crystal; symmetry; system; functional; remark; result; experiment
cubic Sn₃As₄; P-43m; -; PBEsol+D3; -; atomic volume 26.4 Å^3/atom; -
tetragonal Mg₂CdHgTe₄; I-4; ε_biax = +3% in the (001) plane; r²SCAN; -; electron band mass 0.14 m0; -
tetragonal TiFePd₂; I4/mmm; -; r²SCAN; doubtful; "elastic constant C12 160.8 GPa; elastic constant C13 129.9 GPa; elastic constant C33 278.9 GPa; elastic constant C44 97.39 GPa; largest atomic spin magnetic moment 3.051 Bohr magnetons; isotropic Poisson ratio (VRH) 0.305"; -
tetragonal Bi₂RuFeO₆; P4/mmm; -; HSE12s; -; magnetic moment 0.61 μ_B/atom; -
Al6SbAs5; R3; -; GFN1-xTB (tight binding); -; lowest zone-center optical phonon frequency (negative if imaginary) 26.47 cm-1; -
monoclinic MnIn₂S₂Se₂; C2; ↑↑↓ spin order; LDA; -; "largest atomic spin magnetic moment 4.329 Bohr magnetons; relative total energy (ferromagnetic start = 0) -17.95 meV per Mn atom"; -
Y4RuNi3; I4/mmm; -0.75% biaxial strain in the (001) plane; PBEsol; -; "DOS within ~0.4 eV of EF 0.598 states/eV per atom; elastic strain energy 1.127 meV atom⁻¹; average of the two in-plane principal stresses (tension taken as positive) -1.254 GPa"; -
monoclinic La₄PTe₂S; P2/m; -; MACE-MPA-0 (machine-learned potential); -; atomic volume 30.1 Å^3/atom; -
purple plague (AuAl2); Fm-3m; -2% biaxial strain in the (111) plane; r²SCAN; -; "a 5.965 Å; volumetric mass density 7.862 g/cm3; mean nearest-neighbor separation 2.576 Å; shortest center-to-vertex distance in the Au coordination polyhedron 2.576 Å; longest Au–X distance (X = first-shell neighbor) 2.606 Å; out-of-plane strain normal to (111) 1.938 %"; "unstrained AuAl2 (Fm-3m): a = 5.996 Å (287 K, specimen composition Al1.95Au, X-ray diffraction); unstrained AuAl2 (C1, Fm-3m): density 7.5 g/cm³"
Cd7ZnSeTe7; R3m; -; r²SCAN; -; atomic volume 33.6 Å^3/atom; -
rhombohedral InGaMgO₄; R3m; -; optB88-vdW; -; atomic volume 12.1 Å^3/atom; -
tetragonal NpAsTe; P4/nmm; +3% strain along [001], no Poisson relaxation; r2SCAN+SOC; -; magnetic moment 1.15 μ_B/atom; -
rhombohedral Sc₄CdCu₂Zn; R-3m; -; r2SCAN+SOC; -; atomic volume 18.6 Å^3/atom; -
orthorhombic Mg₃PbH₂; Cmcm; -; r²SCAN; -; θD^el 301.6 K; -
triclinic C₂H₆N₁₀O₂; P-1; ε_biax = +2% in the (001) plane; HSE06+D3; -; "longest O–X distance (X = first-shell neighbor) 1.303 Å; out-of-plane strain normal to (001) -0.810 %"; -
rhombohedral CdSiO₃; R-3; -; r²SCAN; -; ΔHf -2.24 eV/atom; CdSiO3 (monoclinic, P21/c): formation enthalpy -1189 kJ/mol (298 K)